Simulation summary

Within r²SCAN+rVV10, the band of the skeletal bend at Mo bonded to three N and O (mixed with the skeletal bend at N bonded to two C and Mo; 2 modes per cell) at the reacting site before the step O-Mo(NMe2)3* → O-MoH(NMe2)2* + MeN=CH2 (earlier: Mo(NMe2)4 binds at O-H and loses NMe2 as HNMe2) on α-cristobalite SiO$_{2}$(101) surface with 4.9 single silanol groups per nm² (1.6 nm² cell) (remark: not checked against measurements; less sure, as it couples to atoms that were held) is found to have an out-of-plane IR intensity per cell of 3.7 km/mol.